Task: estimate the HSEsol result for Ba3In2P4 [C2/c, No. 15].
Answer: magnetic moment per atom 0.00 μB/atom

Q: What does DFT (r2SCAN) give for Au2Al3Ge [R3m, No. 160]?
A: The magnetic moment per atom is 0.00 μB/atom.

Task: estimate the DFT (r2SCAN) result for VPt4Ag3 [R-3m].
Answer: magnetic moment per atom 0.00 μB/atom

Q: What does r2SCAN+rVV10 give for AgTa2S4 [P63/mmc]?
A: The magnetic moment per atom is 0.00 μB/atom.